Al8GaB15P24 (space group P3m1) | B3PW91 | calculated maximum bandgap in the neighbourhood of the Fermi energy 1.430 eV | calculated highest occupied to lowest unoccupied eigenvalue gap 1.430 eV
Cd5S2Se3 (space group C2) | sX-LDA | calculated energy gap 1.37 eV
V3Cr3Mn2 (space group Pmmm), neutral V vacancy (site 3 of 3), 32-atom cell, from the pure elements | r²SCAN | ΔEf 4.31 eV
LaIn2BiTe4 (space group P2/m), Sn_{Bi}, on 1 of 4 sublattice sites | MS1 (remark: doubtful: it includes the strain energy of another functional's geometry) | substitution energy E_sub -0.17 eV
Cs2TeCl4Br2 (space group I4/mmm), (100) surface plane, slab thickness = 15.1 Å | HSE | electron affinity 3.54 eV
CsSmS2 (space group R-3m), (11-20) surface plane, slab thickness = 4.2 Å | HSE | net magnetic moment μ 1.25 μB/atom
YScN2 (space group I41/amd), (110) surface plane, slab thickness = 6.6 Å | HSE | calculated energy gap 1.97 eV
WSTe (space group P-6m2), P_{Te}, on 1 of 8 sublattice sites | SCAN+rVV10 | calculated highest occupied to lowest unoccupied eigenvalue gap 0.000 eV
Sr2NiPt3Ge4 (space group P-4m2) | vdW-DF3-opt2 | density of states within about 0.4 eV of the Fermi energy 0.548 states/eV per atom
Ir3RhAl6 (space group P3m1) | TPSS | density of states within about 0.4 eV of the Fermi energy 0.472 states/eV per atom
Co4Zn (space group I4/m), (101) surface plane, slab thickness = 8.9 Å | r²SCAN | surface energy γ 2.49 J m-2
NbMoCN (space group P-6m2) | GGA-PBEsol | density of states within about 0.4 eV of the Fermi energy 0.344 states/eV per atom
molybdenum trichloride oxide (space group C2), N_{O}, on 1 of 6 sublattice sites | r²SCAN (remark: doubtful: it includes the strain energy of another functional's geometry) | substitution energy E_sub 2.83 eV
CoAg2Cu (space group P3m1) | MS-PBEl | density of states within about 0.4 eV of the Fermi energy 0.486 states/eV per atom | spin polarization ratio near the Fermi energy -40.34 % | maximum local spin moment 1.977 Bohr magnetons
InGa3Se4 (space group P2/m), atomically thin sheet, 2 ML | r2SCAN+D4 | E_vac − E_VBM 5.77 eV
strontium hexafluorogermanate (space group R-3m), (11-20) surface plane, slab thickness = 7.1 Å | GGA-PBEsol | E_vac − E_VBM 9.46 eV
Mn2AuC (space group P63/mmc), neutral V_{C}, simulation box of 32 atoms | HSE | density of states within about 0.4 eV of the Fermi energy 0.326 states/eV per atom | spin polarization ratio near the Fermi energy -29.56 % | net magnetic moment of the simulation cell (spin only) 52.63 Bohr magnetons | maximum local spin moment 3.571 Bohr magnetons
TaNb3AsP3 (space group Cm), neutral As_{Nb} (site 1 of 6), simulation box of 32 atoms | r²SCAN | density of states within about 0.4 eV of the Fermi energy 0.330 states/eV per atom
FrMnSb (space group P4/nmm), neutral Fr interstitial, 24-atom cell, from the pure elements | GGA-PBEsol | ΔEf 2.97 eV
MgYNiCu (space group F-43m), neutral Cu vacancy, 32-atom cell, from the pure elements | rMS-RPBEl (remark: doubtful: it includes the strain energy of another functional's geometry) | ΔEf 0.25 eV
Sc4AsSe3 (space group I4/mmm), P_{As}, on 1 of 4 sublattice sites | HSE (remark: doubtful: it includes the strain energy of another functional's geometry) | substitution energy E_sub -0.36 eV
CoAl3 (space group P63/mmc), (0001) surface plane, slab thickness = 3.7 Å | HSE | density of states within about 0.2 eV of the Fermi energy 0.466 states/eV per atom | spin polarization ratio near the Fermi energy 1.56 % | maximum local spin moment 1.453 Bohr magnetons
TiNb3Mo2Al4 (space group P1) | r²SCAN | volume per atom 16.3 Å³ per atom
La2Zn2AsSbO2 (space group P4mm) | GGA-PBEsol | C33 86.45 GPa | C44 23.61 GPa | VRH Poisson's ratio 0.295
TaSiC2 (space group P-4m2), neutral V_{C} (next to 2 Si and 2 Ta), relative to the pure elements, supercell of 32 atoms | GGA-PBEsol | ΔEf 1.66 eV
LiLa2FeO6 (space group R-3), P substituting for Li, 1 in 4 | r²SCAN (remark: not the ground state; doubtful: the run may have ended in a false, metastable or unconverged electronic or spin state) | substitution energy E_sub -2.38 eV
Zr5In (space group Cmmm), (100) surface, 4.4 Å film | HSE | density of states within about 0.2 eV of the Fermi energy 0.951 states/eV per atom
Sc6Zr2Ag, thin film exposing the (10-10) face, thickness ≈ 15 Å, indices referred to the ordered cell | BEEF-vdW | density of states within about 0.2 eV of the Fermi energy 1.465 states/eV per atom
YCuS2 (space group Pnma), (100) surface plane, slab thickness = 19.9 Å | HSE | E_vac − E_VBM 6.21 eV
InAlN2 (space group Pna21), (010) surface, 10.0 Å film | r²SCAN | electron affinity 4.04 eV
Pb8Te (space group I4/mmm), (001) surface plane, slab thickness = 10.0 Å | optPBE-vdW | density of states within about 0.2 eV of the Fermi energy 0.520 states/eV per atom
Sc2S2Se (space group Immm), (100) surface plane, slab thickness = 14.9 Å | DFT-LDA (remark: doubtful: it includes the strain energy of another functional's geometry) | surface energy γ 1.13 J m-2